Simulation summary

Q: What does PBE give for IrPt2PdSi4 [#6]?
A: The volume is 15.0 Å³ per atom.

Q: What does PBEsol give for CaFe2Si4O12 [C2] (remark: not the ground state)?
A: The volume is 11.4 Å³ per atom.

Task: estimate the PBEsol result for PbSiGe2 [#156].
Answer: volume 25.9 Å³ per atom

Q: What does PBEsol give for Ni2SnBi [#187] (at p = 8 GPa)?
A: The volume is 16.7 Å³ per atom.